{"formula": "Tc3Pd", "sg": "P63/mmc, hexagonal", "xc": "DFT-r2SCAN", "DOS at EF [per eV per atom]": 0.39}
{"formula": "Ti4Mo2Al3C3", "sg": "C2/c", "xc": "DFT-r2SCAN", "number of electrons in occupied 2p states per C atom": 3.2, "normalized first moment of the occupied C 2p projected density of states about EF [eV]": -4.33}
{"formula": "HfNi6Al6", "sg": "Immm, orthorhombic", "xc": "DFT-r2SCAN", "N(EF) including spin-orbit coupling [per eV per atom]": 0.48, "cohesive energy Ec including the spin-orbit interaction [eV per atom]": 4.82}
{"formula": "Sr2AuSi3", "sg": "Fmmm, orthorhombic", "xc": "DFT-r2SCAN", "shear modulus μ [GPa]": 52.7, "Young's modulus [GPa]": 126, "Poisson's ratio": 0.20, "density [g/cc]": 5.36, "bulk modulus B [GPa]": 67.0, "universal anisotropy": 0.58}
{"formula": "Ra3SrSe4", "sg": "Cmmm, orthorhombic", "xc": "r²SCAN+rVV10", "splitting of the top two valence bands [eV]": 0.00}
{"formula": "monoclinic potassium chromium trifluoride", "xc": "r²SCAN+U", "mh* (⊥ ab plane) [m_e]": 4.5, "effective hole mass parallel to b [m_e]": 5.3, "hole effective mass along the a axis [m_e]": 42}
{"formula": "La6RuAg5", "sg": "Cmmm", "xc": "DFT-r2SCAN", "remark": "metallic, and in good metals electrons carry most of the heat", "Pugh's ratio B/G": 4.66, "longitudinal sound velocity vL [km/s]": 3.11, "sound velocity vT (shear mode) [km/s]": 1.27, "mean sound speed [km/s]": 1.44, "Debye temperature [K]": 143, "κ_min [W/(m K)]": 0.35}
{"formula": "Tl2ZnFeF6", "sg": "Immm, orthorhombic", "xc": "DFT-HSE06", "highest Fe on-site moment magnitude within atom-centered spheres [μB]": 3.51}
{"formula": "Lu4Po3S4", "sg": "C2/m, monoclinic", "xc": "r²SCAN+rVV10", "Vzz at the Lu nucleus [×10²¹ V/m²]": 8.03, "EFG asymmetry (Lu)": 0.61, "abs(CQ) for Lu [MHz]": 678, "maximum lutetium nuclear quadrupole resonance (NQR) frequency [MHz]": 140}
{"formula": "RbErO2", "sg": "R-3m, rhombohedral", "xc": "DFT-r2SCAN", "remark": "4f levels left out", "∂Eg/∂p [meV/GPa]": 10.1, "calculated dE_g/d ln V [eV]": -0.93, "calculated V(∂Eg^dir/∂V) [eV]": -0.37, "bulk modulus B [GPa]": 92.2}
{"formula": "Mn2CoAl3", "sg": "P4/mmm, tetragonal", "xc": "DFT-r2SCAN", "400–700 nm absorption cross section per volume of a sphere in water in the small-particle limit [μm²/μm³]": 17, "700–1350 nm absorption cross section per volume of a sphere in water in the small-particle limit [μm²/μm³]": 5.8}
{"formula": "Sr3VSi2O8", "sg": "P-3m1, trigonal", "xc": "r²SCAN+U", "shear modulus μ [GPa]": 65.5, "Young's modulus [GPa]": 164, "Poisson's ratio": 0.25, "density [g/cc]": 4.57, "bulk modulus B [GPa]": 109, "universal anisotropy": 0.52}
{"formula": "FrAgF5", "sg": "Immm, orthorhombic", "xc": "DFT-r2SCAN", "calculated smallest direct gap [eV]": 0.22, "calculated band gap in the presence of spin-orbit coupling [eV]": 0.13}
{"formula": "Sr2Pt4Al5", "sg": "Fmmm, orthorhombic", "xc": "DFT-r2SCAN", "DOS at EF [per eV per atom]": 0.35}
{"formula": "Sr3Pd2Al3", "sg": "Pnma, orthorhombic", "xc": "DFT-r2SCAN", "formation energy [eV per atom]": -0.49}
{"formula": "C4H6F4O2", "sg": "P21/c, monoclinic", "xc": "r²SCAN with spin–orbit coupling", "SOC-induced valence-band spin splitting [meV]": 0.00, "VB spin-splitting coefficient α [eV Å]": 0.00, "conduction-band spin splitting [meV]": 0.00, "SOC-induced spin-splitting parameter α (conduction band) [eV Å]": 0.00}
{"formula": "Ba5Si4", "sg": "C2/m, monoclinic", "xc": "DFT-r2SCAN", "elastic constant C11 [GPa]": 38.9, "elastic constant C12 [GPa]": 27.5, "elastic constant C13 [GPa]": 18.6, "elastic constant C22 [GPa]": 63.6, "elastic constant C23 [GPa]": 18.2, "elastic constant C33 [GPa]": 57.6}
{"formula": "Ta5Mo4", "sg": "P-3m1, trigonal", "xc": "DFT-r2SCAN", "average QTAIM charge of Ta [e]": 0.45, "average QTAIM charge of Mo [e]": -0.57}
{"formula": "CsK2I3", "sg": "Immm, orthorhombic", "xc": "r²SCAN shifted to the HSE06 gap with spin–orbit coupling", "threshold energy for direct absorption of 1 per micrometer [eV]": 4.64, "calculated absorption threshold measured from the band-gap energy [eV]": 0.03, "threshold energy for direct absorption of 10 per micrometer [eV]": 5.46, "α_dir(589 nm) [per μm]": 0.00, "photovoltaic efficiency limit of a 0.5 μm film from direct optical transitions [%]": 0.0}
{"formula": "La2Ru2Ge2B", "sg": "C2/m", "xc": "DFT-r2SCAN", "abs(CQ) for Ru [MHz]": 27.1, "maximum ruthenium nuclear quadrupole resonance (NQR) frequency [MHz]": 7.76, "Vzz at the Ge nucleus [×10²¹ V/m²]": 10.1, "EFG asymmetry (Ge)": 0.84, "abs(CQ) for Ge [MHz]": 47.8, "maximum germanium nuclear quadrupole resonance (NQR) frequency [MHz]": 7.49}
{"formula": "YAu2ZnAl2", "sg": "P-3m1", "xc": "DFT-r2SCAN", "B0 [GPa]": 103}
{"formula": "LiGaSnSe4", "sg": "I-4, tetragonal", "xc": "r²SCAN+rVV10 shifted to the HSE06 gap", "calculated absorption threshold measured from the band-gap energy [eV]": 0.02, "threshold energy for direct absorption of 10 per micrometer [eV]": 3.06, "α_dir(589 nm) [per μm]": 0.00, "photovoltaic efficiency limit of a 0.5 μm film from direct optical transitions [%]": 9.6}
{"formula": "Ag3Mn(IO3)6", "sg": "P-1, triclinic", "xc": "r²SCAN shifted to the HSE06 gap", "calculated absorption threshold measured from the band-gap energy [eV]": 0.15, "threshold energy for direct absorption of 10 per micrometer [eV]": 4.38, "α_dir(589 nm) [per μm]": 0.00, "photovoltaic efficiency limit of a 0.5 μm film from direct optical transitions [%]": 10.1}
{"formula": "Rh2Ga2Ge", "sg": "P-3m1, trigonal", "xc": "DFT-r2SCAN", "number of electrons in occupied 4d states per Rh atom": 8.4, "normalized first moment of the occupied Rh 4d projected density of states about EF [eV]": -2.88, "number of electrons in occupied 4s states per Ga atom": 1.0, "normalized first moment of the occupied Ga 4s projected density of states about EF [eV]": -7.11, "number of electrons in occupied 4p states per Ga atom": 2.0, "normalized first moment of the occupied Ga 4p projected density of states about EF [eV]": -3.82}